DFT results

alpha-Al2O3 (R-3c), Ru on Al's site, charge 0, spin 1/2, about C3 symmetry, nucleus: Ru with 6 O at 2.00 to 2.03 Å, part of the defect and with the most spin by PBEsol on HSE06 geometries (remark: not checked against measurements) -> quadrupolar coupling constant of ruthenium-101 213 MHz